DFT results

formula; symmetry; case; method; theoretical band gap [eV]
LaIr4Ge6; I-42m; (001) surface, 4.5 Å film; r2SCAN+SOC; 0.00
Pb4GeTe5; I4; -; HSE06; 1.27
Cu2CrSe4; P-42m; -; HSE06; 0.85
Hg5S3Se2; C2; (100) surface, 14.2 Å film; HSE06; 1.39